Simulation summary

RbGaPH in P3m1 by GGA-PBEsol -> Debye temperature from elastic constants 314.3 K
calcium tin selenide Ca2SnSe4 in Pbam by SevenNet-0 (machine-learned potential) -> Debye temperature from elastic constants 202.1 K
calcium lanthanum silicide CaLaSi2 in Pmc2_1 by GGA-PBEsol -> Debye temperature from elastic constants 373.3 K
Cu2HgCl2Br2 in C2 by GFN1-xTB (tight binding) -> Debye temperature from elastic constants 134.5 K
potassium magnesium zinc selenide K2MgZn2Se4 in C2/m by SevenNet-l3i5 (machine-learned potential) -> Debye temperature from elastic constants 201.4 K
ordered GaP0.4As0.6 in Imm2 by PET-OMat-S+D3(BJ) (machine-learned potential) -> Debye temperature from elastic constants 352.4 K
Ga5AlN4P2 in P3m1 by GGA-PBEsol -> Debye temperature from elastic constants 514.3 K
Y-Ni-Ag-Zn compound YNiAgZn in R3m by GGA-PBEsol -> Debye temperature from elastic constants 265.3 K